Computed values

1. La2BiO2 (space group Cmce), temperature: 300, bands: hse06, doping: 20: r²SCAN's bands fitted to HSE06's (with spin-orbit coupling) band gap of the bands used, in HSE06 with spin-orbit coupling, negative for an overlap 0.31 eV